{"formula": "tetragonal Al₂Rh₂CoFeTi₂", "sg": "P-4m2", "xc": "r2SCAN meta-GGA", "ħω_p [eV]": 2.18, "rms electron group velocity at E_F [×10⁵ m/s]": 3.76, "ρ_0λ product [×10⁻¹⁶ Ω m²]": 39.8, "minimum unscreened plasma frequency [eV]": 2.16, "maximum plasma frequency [eV]": 2.22, "ρ × λ (best axis) [×10⁻¹⁶ Ω m²]": 39.3}
{"formula": "Y2Co2IrB6", "sg": "Cmmm", "xc": "r2SCAN meta-GGA", "CIE 1976 lightness": 79, "redness (a*)": -2, "color parameter b*": 2, "chroma (C*_ab)": 3}
{"formula": "CsMgInF6", "sg": "Imma", "xc": "r2SCAN meta-GGA", "E_hull [meV per atom]": 0.0, "cohesive energy per atom [eV/atom]": 4.37, "density [g cm⁻³]": 4.23}
{"formula": "triclinic C₃₂H₃₄N₄O₆", "sg": "P-1", "xc": "r²SCAN+rVV10", "atomic volume [A^3/atom]": 8.8}
{"formula": "monoclinic CrTe₂I", "sg": "C2/m", "xc": "r²SCAN+rVV10", "in-plane conduction-band effective mass [m0]": 1.0, "electron DOS mass m_de [m0]": 4.2, "conduction band effective density of states N_c at 300 K [cm^-3]": 2.2e+20, "energy offset of the next same-spin conduction band [eV]": 0.02, "hole effective mass [m0]": 0.44, "in-plane hole mass [m0]": 0.53}
{"formula": "V8Ru", "sg": "I4/mmm", "xc": "r2SCAN meta-GGA", "mean imaginary part of the interband dielectric function from 800 to 2500 nm": 29}
{"formula": "hexagonal ordered Zr₀.₅Ti₀.₅Pt₃", "sg": "P6₃/mmc", "xc": "r2SCAN meta-GGA", "CIE 1976 lightness": 82, "redness (a*)": -1, "color parameter b*": -2, "chroma (C*_ab)": 2}
{"formula": "tetragonal Sr₅Ge₂Si", "sg": "I4/mcm", "xc": "r2SCAN meta-GGA", "average Bader volume of Sr [Å3]": 23.5, "average Bader volume of Ge [Å3]": 41.2, "average Bader volume of Si [Å3]": 61.7}
{"formula": "orthorhombic Sn₅Rh₆Ca₃", "sg": "Pmmn", "case": "119Sn Mössbauer spectrum", "xc": "r2SCAN meta-GGA", "site-averaged isomer shift δ_IS (CaSnO₃ or SnO₂ reference) [mm/s]": 1.79}
{"formula": "tetragonal GaZnCa₆", "sg": "I4/mmm", "xc": "r2SCAN meta-GGA", "remark": "metallic, and in good metals electrons carry most of the heat", "bulk/shear modulus ratio": 1.39, "longitudinal sound velocity [km/s]": 4.55, "shear-wave speed c_s [km/s]": 2.76, "average sound velocity [km/s]": 3.05, "θ_D [K]": 282, "glass limit of κ_lat [W/(m K)]": 0.54}
{"formula": "monoclinic Ba₃As₂S₇", "sg": "C2/c", "xc": "r²SCAN+rVV10", "average Bader volume of Ba [Å3]": 26.1, "average Bader volume of As [Å3]": 23.5, "average Bader volume of S [Å3]": 29.8}
{"formula": "Ba13In2", "sg": "P-1", "xc": "r2SCAN meta-GGA", "shear modulus of elasticity [GPa]": 5.3, "modulus of elasticity in tension [GPa]": 13.4, "Poisson ratio": 0.26, "density [g cm⁻³]": 3.85, "bulk modulus (K) [GPa]": 9.3, "elastic anisotropy (universal index)": 0.87}
{"formula": "rhombohedral SnLi₂GeBr₆", "sg": "R3", "xc": "r²SCAN+rVV10 shifted to the HSE06 gap", "n_⊥c (λ = 589 nm)": 2.22, "refractive index along the c axis at 589 nm": 2.18}
{"formula": "C13H22O3", "sg": "P21", "xc": "r²SCAN+rVV10", "atomic volume [A^3/atom]": 7.3}
{"formula": "trigonal Na₂N₂H₁₈B₁₂", "sg": "P-3m1", "xc": "r²SCAN+rVV10", "shear modulus of elasticity [GPa]": 6.0, "modulus of elasticity in tension [GPa]": 16.1, "Poisson ratio": 0.34, "density [g cm⁻³]": 1.19, "bulk modulus (K) [GPa]": 16.9, "elastic anisotropy (universal index)": 1.4}
{"formula": "SrHg2In2", "sg": "I4/mmm", "xc": "r2SCAN meta-GGA", "position of the reflectivity dip [nm]": 410, "reflectance at the dip [%]": 58}
{"formula": "tetragonal Pt₈Mo", "sg": "I4/mmm", "xc": "r2SCAN meta-GGA", "density of states at the Fermi energy including spin-orbit interaction [per eV per atom]": 0.98}
{"formula": "Rb2AgAsCl6", "sg": "Fm-3m", "xc": "r²SCAN+rVV10", "electron DOS mass m_de [m0]": 0.89, "conduction band effective density of states N_c at 300 K [cm^-3]": 2.1e+19, "energy separation to the next conduction band [eV]": 2.11, "hole effective mass [m0]": 0.39, "DOS effective mass m*_DOS (holes) [m0]": 1.0, "300 K effective density of valence-band states N_V [cm^-3]": 2.7e+19}
{"formula": "monoclinic RuMg₂Si₂", "sg": "C2/m", "xc": "r2SCAN meta-GGA", "atomic volume [A^3/atom]": 16.8}
{"formula": "triclinic C₂₈H₂₂Cl₂CuN₆O₂S₂", "sg": "P-1", "xc": "r²SCAN+rVV10", "number of 3p electrons per chlorine atom in filled states": 5.6, "occupied Cl 3p band centre relative to the VBM [eV]": -1.54}
{"formula": "EuZn2PN4", "sg": "I-42m", "xc": "r2SCAN meta-GGA", "minimum phosphorus–nitrogen bond distance d_min [Å]": 1.65, "minimum zinc–nitrogen bond distance d_min [Å]": 2.05, "minimum europium–nitrogen bond distance d_min [Å]": 2.44}
{"formula": "tetragonal MoCu₂Se₄", "sg": "I-42m", "xc": "r²SCAN+rVV10", "E_hull [meV per atom]": 37, "cohesive energy per atom [eV/atom]": 3.98, "density [g cm⁻³]": 5.51}
{"formula": "tetragonal AlGaMnSe₄", "sg": "I-4", "xc": "r²SCAN+rVV10", "single-crystal elastic constant C16 [GPa]": 2.0}
{"formula": "triclinic Re₂O₄Cl₅", "sg": "P1", "xc": "r²SCAN+rVV10", "300 K effective density of valence-band states N_V [cm^-3]": 9.6e+20, "ΔE to next VB (same spin) [eV]": 0.92, "E_VBM − E_VBM(opposite spin) [eV]": 0.80}
{"formula": "ScZrFeNi", "sg": "P4mm", "xc": "r2SCAN meta-GGA", "magnetic moment [Bohr magnetons per atom]": 0.19}
{"formula": "monoclinic Zn₂CuLa₂", "sg": "C2/m", "xc": "r2SCAN meta-GGA", "single-crystal elastic constant C11 [GPa]": 71.9, "single-crystal elastic constant C12 [GPa]": 41.0, "single-crystal elastic constant C13 [GPa]": 35.4, "single-crystal elastic constant C22 [GPa]": 95.4, "single-crystal elastic constant C23 [GPa]": 34.8, "single-crystal elastic constant C33 [GPa]": 83.2}
{"formula": "monoclinic Ag₃Mg₂", "sg": "C2/m", "xc": "r2SCAN meta-GGA", "atomic volume [A^3/atom]": 17.8}
{"formula": "monoclinic AgPt₄Pd₂", "sg": "C2/m", "xc": "r2SCAN meta-GGA", "density of states at the Fermi energy including spin-orbit interaction [per eV per atom]": 1.29}
{"formula": "Ta2PtAl", "sg": "Immm", "xc": "r2SCAN meta-GGA", "hyperbolic bandwidth [eV]": 0.00, "mean imaginary part of the interband dielectric function from 800 to 2500 nm": 40}
{"formula": "C10H10Cl6N2O2U", "sg": "P-1", "xc": "r²SCAN+rVV10 shifted to the HSE06 gap", "RI at 589 nm (vibration direction 27° from a)": 1.61, "principal refractive index at 589 nm (50° from b)": 1.79, "principal refractive index at 589 nm (42° from b)": 1.89}
{"formula": "cristobalite-type BPO₄", "xc": "r2SCAN meta-GGA", "electron effective mass m* [m0]": 0.57}
{"formula": "hexagonal PdZr₆As₂", "sg": "P-62m", "xc": "r2SCAN meta-GGA", "ħω_p [eV]": 3.26, "rms electron group velocity at E_F [×10⁵ m/s]": 3.36, "ρ_0λ product [×10⁻¹⁶ Ω m²]": 16.1, "minimum unscreened plasma frequency [eV]": 2.35, "maximum plasma frequency [eV]": 4.57, "ρ × λ (best axis) [×10⁻¹⁶ Ω m²]": 8.38}